Calculated properties

[PBEsol on HSE06 geometries] diamond cubic Si [Fd-3m], Pd on Si's site, charge +1, spin 1/2, about C3v symmetry, nucleus: Si with 4 Si at 2.35 to 2.36 Å, 5.85 Å from the atom with the most spin, mean of 3 alike: N↑ − N↓ in the atom's Voronoi cell = 0.013 electrons
[r2SCAN on HSE06 geometries] sinoite (N2OSi2), O_N–V_Si complex, charge -2, spin 1/2, about C1 symmetry, nucleus: Si with 1 O at 1.63 Å and 3 N at 1.66 to 1.73 Å, 1.66 Å from the atom with the most spin: N↑ − N↓ in the atom's Voronoi cell = 0.005 electrons
[HSE06] low quartz (O2Si), C_Si–C_Si complex, charge +1, spin 1/2, about C1 symmetry, nucleus: Si with 4 O at 1.61 Å, 3.53 Å from the atom with the most spin: N↑ − N↓ in the atom's Voronoi cell = 0.000 electrons
[DD-PBE0 on HSE06 geometries] HfO2 [Pca21], Si_Hf, charge +1, spin 1/2, about C1 symmetry, nucleus: Si with 6 O at 1.78 to 1.87 Å, part of the defect, 1.78 Å from the atom with the most spin (remark: the electron may be partly the host's own): N↑ − N↓ in the atom's Voronoi cell = -0.013 electrons
[PBEsol on HSE06 geometries] beta-N4Si3, V_N–H_i complex, charge +1, spin 1/2, on the N site with 3 Si at a mean 1.73 Å, about Cs symmetry, nucleus: Si with 1 H at 1.54 Å and 3 N at 1.70 to 1.71 Å, 3.38 Å from the atom with the most spin (remark: this charge is never the stable one): N↑ − N↓ in the atom's Voronoi cell = 0.081 electrons
[r2SCAN on HSE06 geometries] zinc-blende GeSi, Cu_Si, an ordered alloy, charge 0, spin 1/2, about Cs symmetry, nucleus: Si with 4 Ge at 2.40 to 2.41 Å, 2.4 Å from the atom with the most spin (remark: not the lowest state that a search found; not HSE06's ground state; probably depends on the cell's size; a mean over unlike nuclei or directions; sensitive to the k-mesh): N↑ − N↓ in the atom's Voronoi cell = 0.032 electrons
[HSE06] zircon-type HfO4Si, N_O, charge +3, spin 1, about C1 symmetry, nucleus: Si with 4 O at 1.58 to 1.77 Å, 2.4 Å from the atom with the most spin (remark: this charge is never the stable one; a lower, rearranged state exists): N↑ − N↓ in the atom's Voronoi cell = 0.019 electrons, PAW-sphere s spin population of the atom = 0.004 electrons, net p-electron spin within the atom's projector augmented-wave sphere = 0.008 electrons, atomic d spin population ρd (PAW sphere) = 0.005 electrons
[HSE06] 4H-CSi [P63mc], B_C, 4H polytype, charge +1, spin 1, on the quasi-cubic site of C, about Cs symmetry, nucleus: Si with 4 C at 1.88 to 1.90 Å, 3.21 Å from the atom with the most spin (remark: the ground state is unsure): N↑ − N↓ in the atom's Voronoi cell = 0.008 electrons, PAW-sphere s spin population of the atom = -0.001 electrons, net p-electron spin within the atom's projector augmented-wave sphere = 0.008 electrons, atomic d spin population ρd (PAW sphere) = 0.003 electrons